Simulation summary

Task: estimate the r2SCAN result for monoclinic Rh₄SrSi₃ (P2₁/m, no. 11).
Answer: root-mean-square Fermi velocity 4.04 10⁵ m/s, plasma frequency along a 3.45 eV, plasma frequency along b 3.48 eV and plasma frequency along c 1.85 eV